Simulation summary

| Crystal | Symmetry | System | Method | Remark | Result |
|---|---|---|---|---|---|
| L12 TiAl₃ | - | +0.5% uniaxial strain parallel to [110] | r2SCAN meta-GGA | - | lowest zone-centre optic mode frequency (negative when imaginary) 269.2 1/cm |
| Ag2InGaSe2Te2 | C2 | +2% biaxial strain in the (001) plane | r2SCAN meta-GGA | without LO-TO splitting | top zone-centre optical mode 211 1/cm |
| Cu₂NiAl₃ | P4/mmm, #123 | - | r2SCAN+rVV10 | - | calculated VBM–CBM gap 0.00 eV |
| CoIn₂ | P4/mmm, #123 | - | HSE06 hybrid DFT | - | DOS near EF (about ±0.2 eV) 0.381 states/eV per atom; Fermi-surface average of vF 8.954 10⁵ m/s |
| MgSc₃Ag₂ | P4/mmm, #123 | - | r2SCAN+SOC | - | mean atomic volume 21.0 A^3/atom |
| Ta₅VN₆ | P6̄, #174 | - | r2SCAN+SOC | doubtful | DOS near EF (about ±0.4 eV) 0.141 states/eV per atom |
| Hg₃Zn₃S₅Se | P3m1, #156 | - | r2SCAN meta-GGA | without LO-TO splitting | top zone-centre optical mode 331 1/cm |
| BaSr₃Te₄ | P4/mmm, #123 | - | r2SCAN meta-GGA | - | effective mass of electrons 0.38 m₀ |